Computed values

the transfer of one hydrogen atom from SiH4* to the surface, leaving SiH3*, on Mo(110) initially covered with 2.3 Cp rings/nm² (surface cell area 1.75 nm²) was studied in harmonic transition-state theory on RPBE//rev-vdW-DF2, where its log10 of the backward rate constant in site⁻¹ s⁻¹ at 300 °C and unit coverages equals 9.0 and its log₁₀ of the reaction probability per gas-surface collision at 300 °C, without blocking by the layer equals 0.0.

Within harmonic transition-state theory on r2SCAN+rVV10//rev-vdW-DF2, the reaction H2* → 2 H* on Ir(211) precovered with 9.1 O per nm² (1.09 nm² cell) (remark: the same calculation in rev-vdW-DF2 missed its lab check on clean surfaces' barriers; the layer rearranges into a lower form than its reference; the layer has a lower arrangement that the search missed; the search may have missed a lower arrangement of the layer; the saddle is mainly another motion than the bond's breaking) is found to have a log10 of the backward rate constant in site⁻¹ s⁻¹ at 300 °C and unit coverages of 5.8.

the surface reaction SiH3CH3* → SiH2CH3* + H* over NiSi(111) (Ni/Si termination) at an iPr-dad coverage of 0.6 per nm² (1.54 nm² cell, iPr-dad: 1,4-diisopropyl-1,4-diazabutadiene) was studied in harmonic transition-state theory on optB88-vdW//rev-vdW-DF2 (remark: the same calculation in rev-vdW-DF2 missed its lab check on clean surfaces' barriers; the saddle is mainly another motion than the bond's breaking), where its log10 of the backward rate constant in site⁻¹ s⁻¹ at 300 °C and unit coverages equals -0.2 and its log₁₀ of the reaction probability per gas-surface collision at 300 °C, without blocking by the layer equals -1.9.

the reaction Ru(EtCp)* + O* → Ru(cyclo[C(CHCH3)CHCHCHCH])* + OH* on Ru(0001) was studied in harmonic transition-state theory on rev-vdW-DF2 (remark: this method missed its lab check on barriers; an adsorbate's ring lies on the surface, and has nearly left its metal; the barrier may be too low, as DFT didn't follow the whole path), where its log10 of the backward rate constant in site⁻¹ s⁻¹ at 300 °C and unit coverages equals 5.9.

Within harmonic transition-state theory on rev-vdW-DF2, the reaction RhCp(CO)2* + O* → RhCp(CO)* + CO2* on Rh(111) (remark: this method missed its lab check on barriers; an adsorbate's ring lies on the surface, and has nearly left its metal; a lower path, on which other bonds change too, may exist) is found to have a log10 of the backward rate constant in site⁻¹ s⁻¹ at 300 °C and unit coverages of 2.7.